Simulation summary

Pt3Cu12Au (space group No. 123) by r²SCAN -> colour CIELAB (L*) 84, colour CIELAB (a*) 1, colour CIELAB (b*) 5, colour CIELAB (C*) 5
Mo4Rh3Pt2 (space group No. 12) by r²SCAN -> colour CIELAB (L*) 85, colour CIELAB (a*) 1, colour CIELAB (b*) -1, colour CIELAB (C*) 1
Y4S3 (space group C2/m) by r²SCAN -> colour CIELAB (L*) 83, colour CIELAB (a*) -6, colour CIELAB (b*) 12, colour CIELAB (C*) 14
BaN2F (space group No. 59) by r²SCAN -> colour CIELAB (L*) 14, colour CIELAB (a*) 0.00, colour CIELAB (b*) -17, colour CIELAB (C*) 17
Li2Mg3Au2Cd (space group P-4m2) by r²SCAN -> colour CIELAB (L*) 91, colour CIELAB (a*) -10, colour CIELAB (b*) 51, colour CIELAB (C*) 52
PuB2C (space group No. 166) by r²SCAN -> colour CIELAB (L*) 72, colour CIELAB (a*) -1, colour CIELAB (b*) 3, colour CIELAB (C*) 3
BaSr6Mg6 (space group No. 71) by r²SCAN -> colour CIELAB (L*) 84, colour CIELAB (a*) 3, colour CIELAB (b*) 5, colour CIELAB (C*) 6
MgVB4 (space group No. 191) by r²SCAN -> colour CIELAB (L*) 70, colour CIELAB (a*) 2, colour CIELAB (b*) 2, colour CIELAB (C*) 3
Pd9ZnIn2 (space group P4/mmm) by r²SCAN -> colour CIELAB (L*) 85, colour CIELAB (a*) -1, colour CIELAB (b*) 6, colour CIELAB (C*) 6
CuAsTeO6 (space group No. 163) by r²SCAN+U -> colour CIELAB (L*) 44, colour CIELAB (a*) 9, colour CIELAB (b*) 2, colour CIELAB (C*) 10
MgRh2P (space group No. 62) by r²SCAN -> colour CIELAB (L*) 74, colour CIELAB (a*) 0.00, colour CIELAB (b*) 8, colour CIELAB (C*) 8
MoRhPt2 (space group Pmm2) by r²SCAN -> colour CIELAB (L*) 87, colour CIELAB (a*) -1, colour CIELAB (b*) -2, colour CIELAB (C*) 2